DFT results

| crystal | symmetry | system | method | remark | highest zone-center phonon [cm-1] |
|---|---|---|---|---|---|
| TaV3O8 | Pmmm | - | PET-OMat-S (machine-learned potential) | without LO-TO splitting | 832 |
| magnesium zirconium oxide MgZrO3 | Amm2, No. 38 | - | LDA | without LO-TO splitting | 720 |
| Li4SrSe2Br2 | P4/mmm, No. 123 | - | PET-MAD-S 1.6 (machine-learned potential) | without LO-TO splitting | 444 |
| ruthenium cobalt nickel silicide RuCoNi2Si8 | Cmmm, No. 65 | - | PET-OMat-S (machine-learned potential) | without LO-TO splitting | 393 |
| Cu4In3GaO8 | P-3m1 | - | MACE-MPA-0 (machine-learned potential) | without LO-TO splitting | 650 |
| lead germanide PbGe2 | P-6m2, No. 187 | - | PET-MAD-S 1.6 (machine-learned potential) | without LO-TO splitting | 250 |
| L12 TiCo3 | Pm-3m, No. 221 | - | GGA-PBEsol | without LO-TO splitting | 296 |
| orthorhombic PtGe | - | - | GGA-PBE | without LO-TO splitting | 242 |
| Ga3As2Sb | Imm2, No. 44 | - | r²SCAN | without LO-TO splitting | 262 |
| WC-type NbN | P-6m2 | at 4 GPa | GGA-PBEsol | without LO-TO splitting | 562 |
| gold zinc tin telluride Au2ZnSnTe4 | I-42m, No. 121 | - | MACE-MPA-0 (machine-learned potential) | without LO-TO splitting | 155 |
| CdZnSe2 | R3m | +2% biaxial strain in the (0001) plane | PET-OMAD-S+D3(BJ) (machine-learned potential) | without LO-TO splitting | 218 |